DFT results

GGA-PBE gives ScIn3O6 [P-3m1] a ΔH_f of -2.0 eV per atom.
PET-OMat-S (machine-learned potential) predicts that CoPt3Ge2Si2 [P4mm] has a ΔH_f of -0.4 eV per atom.
vdW-DF2 gives LiNiGa2 [Fm-3m] a ΔH_f of -0.2 eV per atom.
rev-vdW-DF2 predicts that ordered MoS0.8Se1.2 [P-3m1] has a ΔH_f of -0.6 eV per atom.
PBE+U gives GdCu5Sn [Pnma] a ΔH_f of -0.2 eV per atom.
DFT-LDA predicts that WSeTe [P-6m2] (remark: doubtful: it includes the strain energy of another functional's geometry) has a ΔH_f of -0.3 eV per atom.
r2SCAN meta-GGA gives ZrMoN2 [P-3m1] (remark: doubtful: it includes the strain energy of another functional's geometry) a ΔH_f of -0.9 eV per atom.
SevenNet-0 (machine-learned potential) gives LaRu3Si2 [P6/mmm] (initial space group P63/mcm) a ΔH_f of -0.7 eV per atom.
PET-OMat-S (machine-learned potential) predicts that ordered FeS0.5Se0.5 [P21/m] has a ΔH_f of -0.1 eV per atom.
In the lab, ZrO2 (phase not stated) shows a formation enthalpy of -3.8023 eV/atom (298 K). GGA-PBE predicts that rutile-type ZrO2 has a ΔH_f of -3.4 eV per atom.
r²SCAN+SOC gives ordered W0.875Mo0.125 [P-4m2] (remark: doubtful: it includes the strain energy of another functional's geometry) a ΔH_f of 0.1 eV per atom.
GGA-PBE predicts that ZrGeO4 [Cmmm] has a ΔH_f of -2.4 eV per atom.
GGA-PBE predicts that BAlAsSb [R3m] has a ΔH_f of 0.3 eV per atom.
revPBE+D3(BJ) gives Lu2SbBi [R-3m] (remark: doubtful: it includes the strain energy of another functional's geometry) a ΔH_f of -0.9 eV per atom.
r2SCAN meta-GGA predicts that Ta3Co3Ge2Si [P-6] (remark: doubtful: it includes the strain energy of another functional's geometry) has a ΔH_f of -0.4 eV per atom.
Measurements on Ag0.5Au0.5 (alloy, Fm-3m) find a formation enthalpy of -0.95 kcal/mol (solid solution). GGA-PBE gives AuAg [R-3m] a ΔH_f of 0.0 eV per atom.
SevenNet-0 (machine-learned potential) gives PtCoNi2Si8 [Cm] a ΔH_f of -0.4 eV per atom.
GGA-PBEsol gives Mn2OSe [P-4m2] a ΔH_f of -0.9 eV per atom.
MACE-MPA-0 (machine-learned potential) predicts that ordered FeSn0.5Si0.5 [P-6m2] has a ΔH_f of 0.0 eV per atom.
GGA-PBEsol gives CrTi2ZrN4 [P2/m] a ΔH_f of -1.5 eV per atom.
SevenNet-0 (machine-learned potential) predicts that ErAgSn [F-43m] has a ΔH_f of -0.5 eV per atom.
r2SCAN meta-GGA predicts that PbGe2SeTe2 [P3m1] has a ΔH_f of -0.2 eV per atom.
rSCAN predicts that CsRbTiBr3I3 [C2] (remark: doubtful: it includes the strain energy of another functional's geometry) has a ΔH_f of -1.6 eV per atom.
PBE+U gives Mn3Tl2Te6O18 [P-1] a ΔH_f of -1.5 eV per atom.
GGA-PBEsol gives Mg2YVO6 [Cc] (remark: doubtful: it includes the strain energy of another functional's geometry) a ΔH_f of -2.7 eV per atom.
GGA-PBE predicts that InAlO3 [P63/mmc] (remark: doubtful: it includes the strain energy of another functional's geometry) has a ΔH_f of -2.2 eV per atom.
GGA-PBEsol gives Ga7BAs8 [Pm] a ΔH_f of -0.2 eV per atom.
r²SCAN+rVV10 gives MgZn5Se3Te3 [P3m1] a ΔH_f of -0.7 eV per atom.
DFT-LDA predicts that K2Cu2Cl3Br3 [Cm] has a ΔH_f of -1.4 eV per atom.
PET-OMat-S (machine-learned potential) predicts that Mn2FeCoNi12 [Pmmm] has a ΔH_f of -0.1 eV per atom.
PBE+D3(BJ) gives Ag5FI4 [I4/mmm] (remark: doubtful: it includes the strain energy of another functional's geometry) a ΔH_f of -0.4 eV per atom.
GGA-PBEsol predicts that Ba3SrTi2O8 [Amm2] has a ΔH_f of -3.1 eV per atom.